Crystal  Space group  System  Theory  Remark  ΔE_sub [eV]
Sr2H3NO6  P-62m  Ba substituting for Sr, 1 in 4  r2SCAN+D4  -  0.31
Zn₂GeSiAs₄  I4̄2m  Ga substituting for Si (Ga(Si)), 1 of 4 replaced  LDA  doubtful: it includes the strain energy of another functional's geometry  -0.24
aluminum phosphate  Cmcm  Ge substituting for P (Ge(P)), 1 of 8 replaced  vdW-DF2  doubtful: it includes the strain energy of another functional's geometry  4.62
YFeIrSi₂  I4̄m2  Al substituting for Fe (Al(Fe)), 1 of 5 replaced  r2SCAN  -  -0.04
TiPdGe  P6̄2m  Ag substituting for Ge (Ag(Ge)) (next to 6 Pd and 3 Ti), 1 of 9 replaced  r2SCAN  -  2.13
ZrRuSb  F-43m  Si substituting for Sb, 1 in 8  r2SCAN  -  1.00
rock-salt scandium monosulfide  -  Gd substituting for Sc (Gd(Sc)), 1 of 16 replaced  MACE-MPA-0 (machine-learned potential)  -  -0.10
Hf₂PdNiSi₄  Pm  Sb substituting for Si (Sb(Si)) (site 4 of 4), 1 of 16 replaced  r2SCAN+SOC  doubtful: it includes the strain energy of another functional's geometry  0.49
β-MoGe2  I4/mmm  V substituting for Mo, 1 in 9  PET-MAD-S 1.6 (machine-learned potential)  -  0.16
rock-salt TiN  Fm-3m  Si substituting for Ti, 1 in 27  r2SCAN+D3(BJ)-ATM  -  3.75
fcc iron  Fm3̄m  substitutional Ag atom (Ag(Fe)), 1 of 27 replaced  MS-PBEl  doubtful: it includes the strain energy of another functional's geometry  0.83
LaRuPdSi₂  I4̄m2  Y substituting for La (Y(La)), 1 of 9 replaced  vdW-DF3-opt1  -  -0.21
Y4Ni2SnGe4  P-1  Ga substituting for Ge (8-fold site), 1 in 12  SevenNet-0 (machine-learned potential)  -  0.29
Nb5Te4  I4/m  Mo substituting for Nb (12-fold site), 1 in 15  optPBE-vdW  doubtful: it includes the strain energy of another functional's geometry  -0.17
Cd₃HgS₃Se  Cm  Au substituting for Hg (Au(Hg)), 1 of 4 replaced  PBEsol  -  1.26
Mg3Zn5S5Te3  P3m1  Sb substituting for S (site 5 of 5), 1 in 15  r2SCAN+D3(BJ)-ATM  -  2.65
purple plague (AuAl2)  Fm-3m  Zn substituting for Al, 1 in 16  LDA  doubtful: it includes the strain energy of another functional's geometry  0.70
zinc oxide  F4̄3m  As substituting for O (As(O)), 1 of 16 replaced  BLYP+D3  doubtful  5.06
Y₂ScTe₂  P4/mbm  Hf substituting for Y (Hf(Y)), 1 of 12 replaced  PBEsol  -  1.47
nickel nitride  P6₃22  Al substituting for Ni (Al(Ni)), 1 of 18 replaced  r2SCAN+rVV10  doubtful: it includes the strain energy of another functional's geometry  -0.77
L12 AuCu₃  -  Mg substituting for Cu (Mg(Cu)), 1 of 24 replaced  PET-OMAD-S (machine-learned potential)  -  -0.58
Ag₂HgGeSTe₃  Cm  Br substituting for S (Br(S)), 1 of 4 replaced  r2SCAN  -  0.18
rock-salt hafnium carbide  -  Li substituting for Hf (Li(Hf)), 1 of 16 replaced  r2SCAN  -  6.16
Rb₂KRhCl₆  P3̄m1  Te substituting for Cl (Te(Cl)), 1 of 18 replaced  r2SCAN+rVV10  -  2.80
TiRu3RhAl3  P4mm  Mo substituting for Ti, 1 in 4  r2SCAN+rVV10  doubtful: it includes the strain energy of another functional's geometry  2.07
TaNbMoP₃  Amm2  Zr substituting for Nb (Zr(Nb)), 1 of 5 replaced  PBEsol  -  -0.33
2H-niobium diselenide  -  Bi substituting for Se (Bi(Se)), 1 of 36 replaced  rVV10  -  1.66
Na4MgGe2Se6  C2  K substituting for Na (site 4 of 4), 1 in 8  MACE-MPA-0+D3(BJ) (machine-learned potential)  -  -0.01
Zr₅Ge₄  P6₃/mcm  Sc substituting for Zr (Sc(Zr)) (8-fold site), 1 of 20 replaced  r2SCAN+SOC  -  0.29
Cu₂ZnSiS₂Te₂  Fmm2  Se substituting for S (Se(S)), 1 of 8 replaced  HSE06  doubtful: it includes the strain energy of another functional's geometry  0.15
CuAl2-type Ta₂Ni  -  Pt substituting for Ni (Pt(Ni)), 1 of 8 replaced  r2SCAN  -  -0.76
B6C  R-3m  Ga substituting for C, 1 in 8  HSE06  doubtful: it includes the strain energy of another functional's geometry  0.85